DFT results

r²SCAN ΔSCF run on beta-Si3N4 (P63/m), Au at an interstitial site, charge -1, atom: Si with 4 N at 1.73 to 1.74 Å, 4.0 Å from the defect (remark: such values missed their lab check; the frozen core may make Si's shifts 10 to 20% too large) finished: Si 2p core-level shift relative to the perfect crystal = -0.42 eV, initial-state contribution to the Si 2p core-level shift relative to the perfect crystal = -0.38 eV, core-hole screening component of the silicon 2p XPS chemical shift vs. the defect-free crystal = -0.04 eV